Computed values

Formula, Space group, System, Theory, Remark, Result
amorphous InGaZnO4 with 6.9 OH per nm², -, "band of the wag of CH2 bonded to C and Zn (mixed with the rock of CH3 bonded to C; one mode per cell) at the reacting site before the step O-H* + O-ZnEt* → (O)2Zn* + C2H6 (earlier: ZnEt2 binds at O-H and loses Et as C2H6), 1.2 nm² cell", rev-vdW-DF2, "such values missed their lab check in r2SCAN+rVV10; one small patch, and a learned potential made the glass", band position (harmonic approximation) 1156 cm^-1
TiSi2, No. 70, "randomly distributed substitutional Ar on Si sites, 2.9 per 100 lattice sites, or 4% of the Si sites", LDA on PBEsol geometries, -, "electronic density of states at the Fermi energy, N(E_F) 0.35 states/(eV atom)"
Pt(111) (clean surface), -, "ordered monolayer of C6H6O (R-OH → RO* + ½ H2, R = phenyl), 3.75 molecules per nm², 1 per cell", optB88-vdW on rev-vdW-DF2 geometries, not checked against measurements, reaction energy per molecule relative to the uncoated surface and gas-phase molecules (negative = favorable) -0.45 eV
amorphous indium zinc oxide with an atomic In:Zn ratio of 5:1, -, "O atom (bonded to 3 In and 1 Zn; 3.04 Å from the defect) at an O vacancy holding one H (charge +1; as H on metal; the missing O was bonded to 3 In; nearest metals In at 2.0 Å, In at 2.0 Å, In at 2.2 Å, Zn at 3.3 Å and In at 3.6 Å)", HSE06 on r²SCAN geometries, such values missed their lab check; a learned potential made the glass, NQCC C_Q for ¹⁷O -3.31 MHz
the gas-phase dissociative ionization e⁻ + GaMe(NEt2) → Ga(NEt2)⁺ + CH3 + 2 e⁻, -, -, CCSD(T)//ωB97X-D3(BJ), not checked against measurements, 0 K thermochemical threshold energy 8.44 eV
second transition state in the aqueous cleavage of the Si-O bond of Si(OH)3-OGe(OH)3 (a cluster model of SiGe's oxide) by HF with H3PO4, -, "3 further explicit waters, etchant at 1 mol/L, its parts already together, associative path; at this point: H transfer", B3LYP-D4/C-PCM, -, Si(central)–O(leaving) bond length 1.821 Å; abs(ν_imag) 485 cm^-1
theta-Al2O3, -, "hafnium-magnesium pair (Hf_Al–Mg_Al), charge -1, spin 1/2, on the Al site with 6 O at a mean 1.93 Å and the Al site with 6 O at a mean 1.93 Å, about C1 symmetry, nucleus: O with 3 Al at 1.78 to 1.83 Å, 3.18 Å from the atom with the most spin", r²SCAN on HSE06 geometries, in a test radical the isotropic part was over 25% off the all-electron value, a_iso(¹⁷O) -106 MHz; A_dip(¹⁷O) (A∥ = A_iso + 2A_dip) -9.86 MHz
Pca2₁ Hf0.5Zr0.5O2, -, "(101) film at +1% biaxial strain, one quasi-random Hf16Zr16O64 cell, uniform polarization reversal with the polar and spacer layers swapping roles", HSE06 on r²SCAN+rVV10 geometries, "not checked against measurements; may be too low, as this method's own top may lie elsewhere; another path to the same state is lower", "transition-state energy for polarization switching, relative to the initial polar state 43.1 meV per formula unit"
HfB2, P6/mmm, Zn on B's site, optB86b-vdW on r²SCAN geometries, not checked against measurements; may not be converged with the cell's size, "Zn impurity formation energy, referenced to bulk Zn and bulk B 3.13 eV"
adsorbate-free Cu (111) facet, -, "C atom (bonded to 3 H and Si; one of 3 alike) of intact adsorbed SiMe3(OH), coverage 1.14 per nm²", r²SCAN ΔSCF on r²SCAN+rVV10 geometries, not checked against measurements; the hole is probably overscreened in this small cell, "core-level C 1s binding-energy shift (relative to C bonded to 3 H and Si in gaseous SiMe3(OH), after adding the adsorbate-free surface's work function) -0.76 eV; final-state (screening) part of the C 1s shift (relative to C bonded to 3 H and Si in gaseous SiMe3(OH), after adding the adsorbate-free surface's work function) -1.84 eV"
α-Ga2O3 (R-3c) with Ce on 6.25% of the Ga sites (2.6×10²¹ cm⁻³), -, "periodic array of neutral dopants, at the undoped r2SCAN lattice, no spin-orbit coupling", LAK on r²SCAN geometries, "not checked against measurements; dopant states pin the Fermi level, so the carrier count is an estimate", mean energy of the second-lowest majority-spin Ce f level in the conduction band (above the valence band edge) 5.79 eV; bottom of the second-lowest majority-spin Ce f level in the conduction band (above the valence band edge) 5.52 eV; top of the second-lowest majority-spin Ce f level in the conduction band (above the valence band edge) 6.04 eV; filling of the second-lowest majority-spin Ce f level in the conduction band 0.0 %; share on Ce of the second-lowest majority-spin Ce f level in the conduction band 91 %
amorphous form of Ga2O3, -, "Ga atom (neighbours O at 1.82, 1.84, 1.86 and 1.86 Å; nearest metal Ga at 2.97 Å; 4.01 Å from the defect) at an O vacancy holding one H (charge 0; as H on metal; the missing O was bonded to 3 Ga; nearest metals Ga at 1.9 Å, Ga at 2.1 Å, Ga at 2.1 Å, Ga at 3.1 Å and Ga at 3.6 Å)", HSE06 on r²SCAN geometries, a learned potential made the glass; this form is never the stable one in HSE06, s-like net spin within the atom's PAW radius 0.008 electrons; on-site p spin magnetisation within the PAW radius 0.007 electrons; atomic d spin population ρ_d within the PAW radius 0.001 electrons
"hydroxylated α-cristobalite SiO2(101) (single silanols, 4.9 OH/nm²)", -, "band of the C-C stretch of CH bonded to two C and Hf (mixed with the bend of CH bonded to two C and Hf; C-C stretch of CH3 bonded to C; the highest in wavenumber of 3 such; 2 modes per cell) at the reacting site after the step O-H* + Hf(MeCp)2Me(OMe) → O-Hf(MeCp)2Me* + MeOH, 1.6 nm² cell", r²SCAN+rVV10, such values missed their lab check in r2SCAN+rVV10; the product may have lower forms, ω_harm (lowest mode of the band) 1518 cm^-1; maximum harmonic wavenumber among the band's modes 1522 cm^-1
boron- and fluorine-doped TiO2 anatase (1 B in place of titanium and 1 F in place of oxygen in 16 formula units), -, "lowest arrangement found, stress-free, space group P1, the ideal anatase cell's axes a ≤ b", PBEsol on r²SCAN+rVV10 geometries, not checked against measurements, "mean O Born charge Z* parallel to a -3.11 e; mean Born charge of oxygen in the b direction -2.93 e; avg. O Born effective charge (BEC, cc component) -2.80 e; mean F Born charge Z* parallel to a -0.86 e; mean Born charge of fluorine in the b direction -3.97 e; avg. F Born effective charge (BEC, cc component) -0.75 e"
near-interfacial nitrogen vacancy in the Si3N4/GaN(1-100) system, -, "1.6 Å into the GaN from interface 2, at a site bonded to 4 Ga", TASK, one site in one model; the same calculation in HSE06 missed its lab check, "effective correlation energy U (negative for negative-U behavior), charge state +1 2.33 eV; effective correlation energy U (negative for negative-U behavior), charge state 0 0.01 eV; effective correlation energy U (negative for negative-U behavior), charge state -1 1.33 eV"
aqueous [Ca(C4H4O6)(OH)(H2O)4]⁻, -, "distorted octahedral, singlet, ligand bound by 1 carboxyl O, protonated at alcohol O ×2; ligand, in any protonation state: L-tartrate", ωB97M-V/SMD//B3LYP-D4 with no outer waters, -, "IAO net charge q(Ca) 1.76 e; ligand IAO charge, L-tartrate -1.71 e; average intrinsic atomic orbital (IAO) charge per coordinated water molecule -0.03 e; IAO partial charge of the OH ligand -0.94 e; maximum hydrogen IAO charge 0.429 e"
the gas-phase oxidative addition Pt(CH3)2 + HBr → PtH(CH3)2Br, -, -, ωB97X-D3(BJ), the path may end in a higher isomer of the product, "distance in the product between the formerly bonded Br and H atoms 3.75 Å; Mayer bond order (MBO) of the cleaved Br–H bond in the product 0.06; r(Pt–Br) for the bond formed in the product 2.43 Å; Pt-Br Mayer BO (bond formed, product) 0.79; r(Pt–H) for the bond formed in the product 1.52 Å; Pt-H Mayer BO (bond formed, product) 0.83"
ZrSi2, No. 63, "free-standing [100] nanowire (d = 0.42 nm), 3 atoms per repeat, as ZrSi2, in a competing spin state with moments of up to 0.43 μB that sum to 0.45 μB", PBEsol on rescaled r²SCAN geometries, -, "relative energy per cell of 3 atoms (reference spin state: largest moment 0.7 μB, sum of moments 0.71 μB) 0.011 eV"
gaseous CdH, -, name: cadmium monohydride, binary-encounter-Bethe (BEB) theory on G0W0 levels//ωB97X-D3(BJ), not checked against measurements, peak position of the electron-impact ionization cross section 67 eV
diffusion of the pair of substitutional S and a vacancy on Si sites along the coincidence interface of tetragonal MoSi2(110) with two sheets of graphene, -, "matched at 4:13 surface cells, rotated by 13.9°, graphene strained by 2.1% and 1.8%", rev-vdW-DF2, "the same calculation in r2SCAN missed its lab check; an idealized interface; may be too low, as the bulk's cell is small", segregation energy referenced to the identical defect in bulk MoSi2 (negative values favor segregation) -2.09 eV
a Si dangling bond (backed by three Si) near the interface of Al2O3 on Si(001), -, "0.5 Å into the Si from interface 2, the lower (001) face of Si against Al2O3, total charge 0, reaction: Si-H + H′2 → Si-H′ + HH′", HISS, one path at one site in one model; the same calculation in HSE06 missed its lab check, activation barrier in the forward direction 2.79 eV; activation energy of the reverse reaction 2.70 eV; E_FS − E_IS 0.09 eV
HF-induced splitting of SiF3-NHSi(CH3)3 (SiCN model cluster) at its Si–N bond with H3O⁺ as co-reactant under aqueous conditions, -, "3 further explicit waters, etchant at 1 mol/L, its parts already together, associative path", PBE0-D3(BJ)/SMD//B3LYP-D4, "this method missed its lab check; no saddle was found, so a constrained structure stands in for it", Gibbs free energy difference ΔG at 25 °C of transition state 1 (Si-F formation accompanied by H transfer) with respect to the sum of the isolated reactants 42.7 kJ/mol
AlH2I(ads) → AlHI(ads) + H(ads) on Al-terminated D023-ZrAl3(110), -, -, r²SCAN+rVV10//rev-vdW-DF2, this method puts whole depositions too far uphill, "energy change of the surface reaction, each species adsorbed on its own 0.23 eV"
TaCl* dissociation to Ta* + Cl* on Cl-precovered (5.2 nm⁻²) Si-terminated TaSi2(10-12), -, 1.53 nm² cell, rev-vdW-DF2, "this method missed its lab check on clean surfaces' barriers; the barrier may be too high, as the path starts above the reactants' lowest state; the saddle has no imaginary mode on a rigid slab; the surface itself rearranges; the layer rearranges into a higher form than its reference, and a lower one may exist; the barrier may be too low, as DFT didn't follow the whole path", "ΔΔE_TS (covered − clean, each vs. gas phase) 2.19 eV"
fluorinated (-111) surface of monoclinic ZrO2 with 18.0 F atoms per nm², -, "ligand transfer F* + SOCl2 → Cl* + SOFCl, which hands Cl to a top Zr atom (originally bonded to 5 F and 3 O), 1.33 nm² cell", r²SCAN+rVV10, "the saddle covers only part of the step; the saddle may be that of another motion; the starting site has a lower form; the surface is metastable, as it has a lower form", "q_Bader(Zr, reacting atom) at the TS 2.79 e; q_Bader(F, reacting atom) at the TS -0.69 e; q_Bader(S, reacting atom) at the TS 2.00 e; q_Bader(Cl, reacting atom) at the TS -0.60 e"
Si3H8* → SiH3SiH2* + SiH3* step on Si-terminated CoSi2(111) already holding 6.3 CH2CHCH2* per nm², -, 1.12 nm² cell, harmonic transition-state theory on RPBE//rev-vdW-DF2, "the surface itself rearranges; the search may have missed a lower arrangement of the layer; no saddle, and the path may rise further; the reactant is unbound in this method, so this means little", log10 k_f(200 °C) in s⁻¹ -15.8; log10 k_f(300 °C) in s⁻¹ -11.3; log10 k_f(400 °C) in s⁻¹ -8.1
Zn2SnO4 (P4122) with 6.25% of the Zn sites occupied by Ga (1.5×10²¹ cm⁻³), -, "periodic array of neutral dopants, site beside 6 O, at the undoped r2SCAN lattice, site symmetry 2, no spin-orbit coupling", TASK on r²SCAN geometries, "the same calculation in HSE06 missed its lab check; another form is close in energy, and other methods may prefer it", "Burstein–Moss shift ΔE_BM (undoped host, rigid bands, same electron concentration) 1.284 eV; optical effective mass of the undoped host in the rigid-band approximation at the same electron concentration 0.487 m0; unscreened free-carrier plasma energy from rigid filling of the undoped host's conduction bands to the same electron concentration 2.09 eV"
cubic Y2O3, No. 206, "bismuth replacing yttrium, charge -1, spin 1/2, on the Y site with 6 O at a mean 2.28 Å, about C3 symmetry, nucleus: Y with 6 O at 2.24 to 2.34 Å, 3.74 Å from the atom with the most spin, mean of 3 alike", DD-PBE0 on HSE06 geometries, this charge is never the stable one; the isotropic part lacks core polarization, isotropic HFCC of ⁸⁹Y -0.69 MHz; anisotropic ⁸⁹Y hyperfine parameter b (A∥ = a + 2b) -0.59 MHz
reaction N2H4* → 2 NH2* on Ru(0001) precovered with 1.3 cod per nm², -, "1.59 nm² cell, cod: 1,5-cyclooctadiene", rev-vdW-DF2, not checked against measurements, "energy change of the surface reaction, each species adsorbed on its own -1.77 eV"
amorphous indium gallium oxide with an atomic In:Ga ratio of 1:2, -, "O atom (bonded to 3 Ga; 2.65 Å from the defect) at interstitial H (charge -1; as H on metal; nearest metals Ga at 1.5 Å, Ga at 2.5 Å, Ga at 3.0 Å, Ga at 3.1 Å and Ga at 3.3 Å)", r2SCAN meta-GGA, such values missed their lab check; a learned potential made the glass; usually not the lowest form at this charge, NQCC C_Q for ¹⁷O 6.55 MHz; asymmetry parameter η of the electric field gradient tensor 0.26
wurtzite Ga0.67Sc0.33N(0001) film sandwiched between Al-terminated RuAl(001) electrodes under short-circuit conditions, -, "8 cation planes thick, ordered alloy with zigzag chains of the rarer cation, CsCl-type RuAl strained to fit the film, abrupt single-domain model, at the interface that the polarization points away from", r²SCAN+rVV10, not checked against measurements, interlayer spacing between the last cation layer of the film and the first electrode layer 2.54 Å; intralayer buckling of the electrode's 1st layer 0.54 Å; net Bader charge on the half of the electrode adjacent to the interface 5.91 e/nm²; average Bader charge of the film's outermost N atoms -1.87 e; maximum height of the film's N atoms above its outermost cation plane 0.75 Å
amorphous Si3N4 slab with 4.3 F/nm² and 4.3 NH/nm² on its surface, -, "C atom (in C2H3O2; bonded to 3 H and C) of reacted acetic acid (split into C2H3O2 (on Si) and H (on N)), coverage 0.86 per nm²", PBEsol ΔSCF on r²SCAN+rVV10 geometries, "its lab check passed, but had no case like this; one small patch, and a learned potential made the glass; the surface is metastable, as it has a lower form; other products may be lower", "C 1s core-level binding energy (CLBE, from the surface's pre-adsorption vacuum level, aligned to one measured peak) 290.63 eV"